DFT results

formula  symmetry  system  theory  remark  result
P21/c HfO2 with 3.12% of the cations replaced by Sr and 6.25% by Nb  -  zero pressure, one Hf29Nb2SrO64 SQS  r²SCAN+rVV10  -  mass per unit volume 9.773 g cm⁻³; effective infrared-active mode frequency 337 1/cm
solid Lu(C13H28N3)(C5H5)2 (C13H28N3 has SMILES CC(C)N=C([N-]C(C)C)N(C(C)C)C(C)C)  -  hypothetical P21/c molecular crystal with 4 formula units in the primitive cell, packing taken from the Y analog  rev-vdW-DF2  -  volumetric mass density 1.590 g cm⁻³; lattice parameter along the unique axis 29.415 angstrom
tetragonal MoSi2  I4/mmm, #139  site-exchange disorder, long-range order parameter S = 0.50 (S = 1 fully ordered, S = 0 fully random), ferromagnetic starting moments  GGA-PBEsol  the lattice partly rebuilt itself on relaxing; a cell changed shape, which a film might not allow; relaxed without spin  mass per unit volume 5.95 g cm⁻³; volume change relative to the perfect crystal with the same number of lattice sites (uncertainty at least 0.5 percentage points) 6.7 %
amorphous Ti72N18O10 (a-Ti72N18O10)  -  melt-quench model  GGA-PBEsol  a learned potential made the glass  gravimetric density 4.82 g cm⁻³
solid Pd(C11H5F6N2)(acac) (C11H5F6N2 has SMILES FC(F)(F)c1cc(C(F)(F)F)c(-c2ccccn2)[n-]1)  -  molecular solid, P-1, 2 f.u. per primitive cell  rev-vdW-DF2  -  volumetric mass density 1.945 g cm⁻³; wavenumber of the softest optical mode at Γ 17 1/cm
cubic W  Im-3m, #229  nickel atoms randomly occupying tungsten lattice sites, N_defects/N_sites = 3.0/100  GGA-PBEsol  -  mass per unit volume 19.4 g cm⁻³; volume change relative to the perfect crystal with the same number of lattice sites (uncertainty at least 0.5 percentage points) -0.8 %
P21/c monoclinic phase of ZrO2 with Tb dopants at 12.5% of cation sites and charge-neutralizing O vacancies at 3.12% of sites  -  zero pressure, one Zr28Tb4O62 SQS  r²SCAN+rVV10  -  mass per unit volume 6.062 g cm⁻³; effective infrared-active mode frequency 335 1/cm
cubic Rh  Fm-3m, #225  zirconium atoms randomly occupying rhodium lattice sites, N_defects/N_sites = 5.8/100  GGA-PBEsol  -  mass per unit volume 12.3 g cm⁻³; volume change relative to the perfect crystal with the same number of lattice sites (uncertainty at least 0.5 percentage points) 2.6 %
wurtzite-structure ZnO with 4.17% cation-site occupancy by zirconium and 4.17% charge-compensating metal-site vacancies  -  zero pressure, one Zn44Zr2O48 SQS  r²SCAN+rVV10  -  mass per unit volume 5.644 g cm⁻³; effective polar phonon frequency perpendicular to c 388 1/cm; ω_eff,∥ of the polar phonons (∥ c) 344 1/cm
ZrO2, tetragonal, S.G. P42/nmc, cation sites 12.5% La and 6.25% W  -  zero pressure, one Zr26La4W2O64 SQS  r²SCAN+rVV10  the tetragonal cell is distorted, and is tetragonal only on average  mass per unit volume 6.352 g cm⁻³
P42/nmc tetragonal HfO2:(Y,H), Y on 6.25% of cation sites, H on 3.12% of anion sites  -  zero pressure, one Hf30Y2O62H2 SQS  r²SCAN+rVV10  -  mass per unit volume 10.218 g cm⁻³; effective infrared-active mode frequency 158 1/cm
solid Re(C5HMe4)O3 (C5HMe4 has SMILES Cc1c(C)c(C)[cH-]c1C)  -  molecular crystal, space group P21/c  rev-vdW-DF2  -  volumetric mass density 2.512 g cm⁻³; lattice parameter along the unique axis 6.004 angstrom; wavenumber of the softest optical mode at Γ 19 1/cm